crystal & case & functional & remark & result \\
\hline
amorphous SiO2 with 1.4 free OH per nm² & etch step (*O)3Si(OH) + HF(g) → (*O)2SiF(OH) + *OH (HF breaking the Si-O back bond), at the Si that starts bonded to O at 1.62, O at 1.63, O at 1.65 and O at 1.66 Å, whose 1.66 Å bond breaks, 1.45 nm² cell & RPBE//r²SCAN+rVV10 & not checked against measurements; one patch of a glass that a learned potential made; one site of one small amorphous model; the surface is metastable, as it has a lower form & ΔE_ads prior to reaction (< 0 when bound) -0.11 eV; ΔE (separated reactants → product) -1.37 eV; reaction energy from separated reactants to product at the most favorable site found -1.40 eV \\
Si(100)-(2×1), with one F on each dimer atom & etch step (*Si)2SiF2 + HCl(g) → (*Si)SiClF2 + *SiH (HCl breaking the Si-Si back bond; once the site has reacted with 1 F2), 1.18 nm² cell & HSE06-D3(BJ)//r²SCAN+rVV10 & not checked against measurements & ΔE_ads prior to reaction (< 0 when bound) -0.19 eV; ΔE (separated reactants → product) -0.68 eV \\
β-Si3N4(0001) with 6.0 surface NH2 and 6.0 surface NH species per square nanometre & reaction N-H* + InMe3 → N-InMe2* + CH4 (first ligand exchange), 1.50 nm² supercell & ωB97M-V//r²SCAN+rVV10 with a CCSD(T) cluster correction & not checked against measurements & adsorption energy of the reactant before it reacts (negative values mean binding) -1.10 eV; reaction energy ΔE, separated reactants → separated products -0.85 eV; pre-desorption reaction energy, from separated reactants to adsorbed products -1.05 eV; ΔE_des of the gaseous product 0.20 eV \\
fluorinated α-Al2O3(0001), with 10.2 F per nm² & ligand transfer F* + HCl → Cl* + HF, which hands Cl to a top Al atom (originally bonded to 2 O and 2 F), 1.37 nm² cell & RPBE//r²SCAN+rVV10 & not checked against measurements; the starting site has a lower form & ΔE_ads before reaction (negative if bound) 0.15 eV; overall reaction energy, separated reactants to separated products 0.25 eV; energy of the adsorbed product state with respect to the separated reactants 0.46 eV; energy change on desorption of the gaseous product -0.21 eV \\
Si0.5Ge0.5(100)(2×1) with two Cl per dimer (one on each atom) & etch step (*Ge)(*Si)(*SiCl)GeCl + Cl2(g) → (*Si)(*SiCl)GeCl2 + *GeCl (Cl2 breaking the Ge-Ge back bond), at the Ge that starts bonded to Cl at 2.16, Si at 2.40, Si at 2.47 and Ge at 2.44 Å, whose 2.44 Å bond breaks, 1.22 nm² cell & RPBE//r²SCAN+rVV10 & not checked against measurements; one random arrangement of the alloy & ΔE_ads prior to reaction (< 0 when bound) 0.11 eV; ΔE (separated reactants → product) 0.06 eV \\
bilayer-stepped 4H-SiC(000-1):H surface & reaction CH4(g) + H* → CH3* + H2(g) (exchange with a surface group; the two bonds swap partners) at a surface Si atom at a step's edge, 2.62 nm² supercell & ωB97M-V//r²SCAN+rVV10 with a CCSD(T) cluster correction & not checked against measurements & adsorption energy of the reactant before it reacts (negative values mean binding) -0.18 eV; reaction energy ΔE, separated reactants → separated products 0.36 eV; pre-desorption reaction energy, from separated reactants to adsorbed products 0.30 eV; ΔE_des of the gaseous product 0.06 eV \\